PbSnO2 (Pmma, No. 51) by revTPSS (remark: doubtful: it includes the strain energy of another functional's geometry) → energy of formation -1.30 eV/atom
Ta2Se3S (P3m1) by DFT (r2SCAN) (remark: doubtful: it includes the strain energy of another functional's geometry) → energy of formation -0.96 eV/atom
PbZnO2 (P3121, No. 152) by DFT (PBEsol) → energy of formation -1.23 eV/atom
ordered La6Al0.5Ga0.5As (I4/mmm, No. 139) by RPBE+D3 (remark: doubtful: it includes the strain energy of another functional's geometry) → energy of formation -0.44 eV/atom
ScNbC2 (R-3m, No. 166) by DFT (PBE) → energy of formation -0.68 eV/atom
Sc2InN3 (C2/m) by PET-OMat-S (machine-learned potential) → energy of formation -1.20 eV/atom
ordered NbAs0.5P0.5 (Imm2, No. 44) by DFT (PBE) (remark: doubtful: it includes the strain energy of another functional's geometry) → energy of formation -0.84 eV/atom
Ge4SSe3 (Pmc21) by DFT-LDA → energy of formation -0.25 eV/atom
ordered Mg0.5Cd0.5Cl2 (C2/m, No. 12), freestanding sheet, 1 layer thick by MACE-MPA-0+D3(BJ) (machine-learned potential) → energy of formation -1.64 eV/atom
ScCu2InO4 (C2/m, No. 12) by MACE-MPA-0 (machine-learned potential) → energy of formation -1.87 eV/atom
ordered Cd0.5Mg0.5S (P3m1, No. 156) by PET-OMAD-S (machine-learned potential) → energy of formation -1.03 eV/atom
AgInAsI (R3m, No. 160) by DFT-LDA → energy of formation -0.27 eV/atom